At the ωB97M-V/SMD//B3LYP-D4 level, the second transition state in the aqueous cleavage of the Ga-O bond of Ga(OH)2(H2O)-OSn(OH)3 (a cluster model of an oxide of In, Ga, Zn or Sn, such as IGZO or ITO) by H2O2 (keeping its O-O bond) (3 further explicit waters, etchant at 1 mol/L, a path on which the metal first binds the new group; at this point: Ga-O breaks) shows a Ga(central)–O(leaving) Wiberg index of 0.18.